Computed values

HgZnTe2 (P3m1), (11-20) surface, 4.5 Å film; PBEsol; electron affinity: 3.50 eV